{"compound": "CrMoO3", "space_group": "No. 167", "method": "PBEsol", "electronic density of states near the Fermi level (within about 0.2 eV) [states/eV per atom]": 0.764, "spin polarization P close to the Fermi level [%]": 17.33, "largest single-site spin moment (m_max) [μB]": 3.132}
{"compound": "UCuGa", "space_group": "P63/mmc", "method": "HSE06", "magnetization M [Bohr magnetons per atom]": 0.91}
{"compound": "CsTiSe2", "space_group": "No. 15", "method": "HSE06", "minimum first-shell coordination distance d_min of Cs [Å]": 3.842, "longest Cs–neighbour distance in the first coordination sphere [Å]": 3.982}
{"compound": "ordered Si0.5Ge0.5C", "space_group": "No. 156", "system": "at a pressure of 4 GPa", "method": "MS0", "average volume per atom [Å^3/atom]": 10.9}
{"compound": "BaAg2CuF8", "space_group": "I-4", "system": "at 5 GPa", "method": "vdW-DF-C09", "theoretical bandgap [eV]": 0.00}
{"compound": "CdInGaGeN4", "space_group": "No. 82", "system": "-3% [100] uniaxial strain, lateral dimensions fixed", "method": "HSE06", "electron effective mass [mₑ]": 0.16}
{"compound": "Hf5S4", "space_group": "No. 87", "method": "r2SCAN", "ρ [g cm⁻³]": 9.630, "⟨d_NN⟩ [Å]": 2.637, "a-axis lattice constant [Å]": 10.15, "c-axis lattice parameter [Å]": 3.413, "avg. NN distance at the S site (6 neighbors) [Å]": 2.656}
{"compound": "SnGe4C7", "space_group": "No. 156", "method": "GFN1-xTB (tight binding)", "electronic density of states near the Fermi level (within about 0.4 eV) [states/eV per atom]": 0.161}